Calculated properties

compound	symmetry	functional	remark	mixing energy relative to Ag₂HgGeS₃Te and Ag₂HgSiS₃Te in the Cm structure [meV per atom]
Ag4Hg2SiGeS6Te2	Pm	OFR2	doubtful: it includes the strain energy of another functional's geometry	0.563